Within r2SCAN, N on O's site near the interface of SiO2 on Si(001) (z = 5.5 Å into a-SiO2 (z = 0 at interface 2), bonding neighbors: 2 Si) (remark: one site in one model; one charge is only metastable; the same calculation in HSE06 missed its lab check) is found to have a 0/-1 CTL with respect to the VBM of Si of -0.16 eV.